We ran HSE06 on r2SCAN geometries on an O atom (bonded to 1 In and 2 Ga; 3.09 Å from the defect) at an O vacancy (charge 0; the missing O was bonded to 1 In, 1 Ga and 1 Zn; nearest metals Zn at 1.6 Å, Ga at 1.6 Å, In at 2.2 Å, Ga at 3.2 Å and Ga at 3.7 Å) in non-crystalline In–Ga–Zn oxide with [In]:[Ga]:[Zn] = 3:2:1 (remark: such values missed their lab check; a learned potential made the glass) and found that its oxygen-17 quadrupolar coupling C_Q is 5.12 MHz.

We ran r2SCAN+rVV10//rev-vdW-DF2 on Si2Cl6 adsorbed on Si-terminated PtSi(011) (axes b < a < c) precovered with 3.8 CH2CHCH2 per nm² (slab area 1.58 × 10⁻¹⁴ cm² per cell) (remark: the same calculation in rev-vdW-DF2 missed its lab check on clean surfaces) and found that its adsorption energy E_ads (negative = bound) is -0.66 eV and its ΔE_ads relative to the clean surface (positive = weaker adsorption) is -0.09 eV.

We ran HISS on near-interface N_O in a-SiO₂/a-InGaZnO₄ (model 2) (depth in a-InGaZnO₄ = 3.5 Å, relative to interface 2) (remark: one site in one model; shallow levels aren't counted; includes a wider rearrangement of the stack; a more oxidized form may be more stable; a charge that is stable in HSE06 wasn't tried in r2SCAN; its depth differs with its charge) and found that its stable charge state at the a-InGaZnO₄ VBM is 5 e and its stable charge q with the Fermi energy at the amorphous InGaZnO₄ conduction-band edge is -1 e.

We ran rev-vdW-DF2 on the band of the antisymmetric N-H stretch of NH2 bonded to Hf (the higher in wavenumber of 2 such; one mode per cell) at the reacting site after the step N-HfCl2(NH2)* + NH3 → N-HfCl(NH2)2* + HCl (earlier: HfCl4 binds at N-H and loses Cl as HCl, then NH3 replaces the grafted group's Cl with NH2, releasing HCl) on β-Si3N4(0001) with 6.0 NH2 and 6.0 NH per nm² (1.5 nm² cell) (remark: not checked against measurements; the product may have lower forms) and found that its IR intensity per cell with the field normal to the surface is 0.8 km/mol.

We ran r2SCAN on HSE06 geometries on Mg on Zr's site next to Ta on Zr's site in monoclinic ZrO2 (P21/c) (charge -2, spin 1/2, about C1 symmetry, nucleus: O with 1 Ta at 2.02 Å and 2 Zr at 2.09 to 2.14 Å, 2.02 Å from the atom with the most spin) (remark: in a test radical the isotropic part was over 25% off the all-electron value) and found that its isotropic part of the ¹⁷O hyperfine tensor is 0.37 MHz and its anisotropic part b of the ¹⁷O hyperfine interaction (A∥ = a_iso + 2b) is -2.21 MHz.

We ran r2SCAN ΔSCF on r2SCAN+rVV10 geometries on a C atom (bonded to H and 2 C, and to Mo of the surface; C-C 1.44 to 1.45 Å, C-surface Mo 2.61 Å) of intact adsorbed NiCp2 on Mo(110) (clean surface) (adsorbed at a surface density of 0.89 × 10¹⁴ per cm²) (remark: not checked against measurements; partly dissociated, with a bond stretched by over 18%; at best metastable, as a reacted form is lower) and found that its XPS chemical shift of C 1s vs. C bonded to 4 H in CH₄(g) (adsorbate-free surface work function added) is -1.75 eV, its carbon 1s chemical shift (initial-state part, relative to carbon bonded to 4 H in CH₄ vapour, after adding the work function of the surface without adsorbates) is 2.50 eV and its final-state (FS) term of the C 1s CLS (ref. C bound to 4 H in CH₄ gas, adsorbate-free surface WF added) is -4.25 eV.

We ran r2SCAN+rVV10 on polar orthorhombic (Pca21) HfO2 with Sr on 3.12% of the cation sites and compensating vacancies on 1.56% of the O sites (clamped to the polar phase's (001) plane at +2% biaxial strain, in its own lowest orientation, one quasi-random Hf31SrO63 cell) (remark: not checked against measurements) and found that its shortest pseudocubic lattice parameter is 4.969 Å, its intermediate pseudocubic lattice parameter is 5.123 Å and its longest pseudocubic lattice parameter is 5.348 Å.

When an O atom (bonded to 1 In and 2 Ga; to 2 In and 2 Ga without the defect; 1.83 Å from the defect) at an O vacancy (charge +2; the missing O was bonded to 2 In and 2 Ga; nearest metals Ga at 2.2 Å, In at 2.4 Å, In at 2.5 Å, Ga at 3.0 Å and Ga at 3.3 Å) in non-crystalline In–Ga–Zn oxide with [In]:[Ga]:[Zn] = 2:3:1 is calculated with LAK on r2SCAN geometries (remark: such values missed their lab check; a learned potential made the glass), the oxygen-17 quadrupolar coupling C_Q is 5.08 MHz.